Calculated properties

Within PBEsol ΔSCF on r²SCAN+rVV10 geometries, a surface Cu atom (bonded to 8 Cu, and to Si of the adsorbate; level with the adsorbate-free surface's top heavy atom) beside reacted SiH4 (split into SiH2 (on Cu) and 2 × H (on Cu)) on Cu(100) (clean surface) (adsorbed at a surface density of 0.99 × 10¹⁴ per cm²) (remark: its lab check passed, but had no case like this; other products may be lower) is found to have a core-level Cu 2p3/2 binding energy (from the Fermi level, calibrated to one measured line) of 932.74 eV and a core-level Cu 2p3/2 binding-energy shift (relative to the substrate's own line) of -0.07 eV.